Calculated properties

We ran ωB97M-V/SMD//B3LYP-D4 on the first transition state in the aqueous cleavage of the Ga-O bond of GaCl2(H2O)-OGa(OH)2(H2O) (a cluster model of Ga2O3) by HF2⁻ (3 further explicit waters, etchant at 1 mol/L, a path on which the metal first binds the new group; at this point: Ga-F forms) and found that its Ga-O Wiberg bond order (bond to the leaving group) is 0.53, its partial charge on the central Ga from IAO population analysis is 1.05 e, its q_IAO(leaving O) is -0.83 e and its Ga-F WBO (bond being formed) is 0.15.